First-principles data

Sc2SeS (space group P63/mmc) / DFT-r2SCAN / formation energy per atom -2.02 eV/atom
CaHf(BO3)2 (space group R-3) / r2SCANh / formation energy per atom -3.22 eV/atom
Pt3Au2 (space group R-3m) / DFT-r2SCAN / formation energy per atom 0.03 eV/atom
Ba2V3O9 (space group P21) / r2SCAN+U / formation energy per atom -2.85 eV/atom
Er3GaS6 (space group Cmc21) / DFT-r2SCAN / formation energy per atom -2.01 eV/atom
MgSc2Te4 (space group C2/m) / DFT-HSE06 / formation energy per atom -1.33 eV/atom
Y4Ni3Ir (space group Pmm2) / DFT-r2SCAN / formation energy per atom -0.51 eV/atom
TlHf3S6 (space group P-3m1) / DFT-r2SCAN / formation energy per atom -1.64 eV/atom
BiSc3Te2 (space group R-3m) / r2SCAN+rVV10 / formation energy per atom -1.20 eV/atom
MgZnSeS (space group P3m1) / r2SCAN+rVV10 / formation energy per atom -1.22 eV/atom
CaAg2O4 (space group I41/a) / r2SCAN+U / formation energy per atom -1.20 eV/atom
AgMg2InS4 (space group Pmn21) / DFT-HSE06 / formation energy per atom -1.07 eV/atom
MgHg2Se2S (space group Cmc21) / DFT-HSE06 / formation energy per atom -0.69 eV/atom
TlSbO3 (space group R-3) / rev-vdW-DF2 / formation energy per atom -1.32 eV/atom
Sc2TeS2 (space group P-3m1) / HSE06+D3 / formation energy per atom -1.86 eV/atom
Ba3ZnGa (space group Cmcm) / rev-vdW-DF2 / formation energy per atom -0.29 eV/atom
Co4Ga3Ge (space group Im-3m) / DFT-r2SCAN / formation energy per atom -0.12 eV/atom
ZnSnSbAs (space group Cc) / DFT-r2SCAN / formation energy per atom -0.17 eV/atom
SrY2O4 (space group Pnma) / r2SCAN+rVV10 / formation energy per atom -3.69 eV/atom
Cu (copper) (space group Fm-3m) / DFT-r2SCAN / formation energy per atom 0.00 eV/atom
Sc2S3 (space group R-3) / r2SCAN+rVV10 / formation energy per atom -2.14 eV/atom; vs experimental value: Sc2S3 (Fddd): formation enthalpy -1171.5 kJ/mol (298 K)
AgCdSb (space group F-43m) / DFT-r2SCAN / formation energy per atom -0.01 eV/atom
B2AsP (space group I-42d) / r2SCAN+rVV10 / formation energy per atom -0.30 eV/atom
G-lanthanum disilicate (space group P21/c) / DFT-r2SCAN / formation energy per atom -3.48 eV/atom
Tm4NiHg (space group F-43m) / DFT-r2SCAN / formation energy per atom -0.41 eV/atom
ScMo2O6 (space group P42/mnm) / DFT-HSE06 / formation energy per atom -2.36 eV/atom
CuSn2 (space group Fm-3m) / DFT-r2SCAN / formation energy per atom 0.09 eV/atom
Sr5Si2Bi (space group I4/mcm) / r2SCAN+rVV10 / formation energy per atom -0.73 eV/atom
PrLuSe3 (space group Cmcm) / DFT-r2SCAN / formation energy per atom -2.16 eV/atom
ScHf3O (space group Pm-3m) / DFT-r2SCAN / formation energy per atom -1.05 eV/atom
Ta2W (space group I4/mmm), no spin / DFT-r2SCAN / formation energy per atom -0.08 eV/atom
Sc4Ga2O (space group Fd-3m) / DFT-r2SCAN / formation energy per atom -1.32 eV/atom